Simulation summary

| Formula | System | Theory | min. O-Zr bond distance [Å] | Largest bond length d(O–Zr) [Å] | Distance from surface O to the bonded Zn atom of the adsorbate [Å] |
|---|---|---|---|---|---|
| bare monoclinic ZrO2(-111) | surface O atom (bonded to 2 Zr, and to Zn of the adsorbate; level with the adsorbate-free surface's top heavy atom) beside intact adsorbed ZnEt2, coverage 0.75 per nm² | r2SCAN+rVV10 | 2.00 | 2.07 | 2.09 |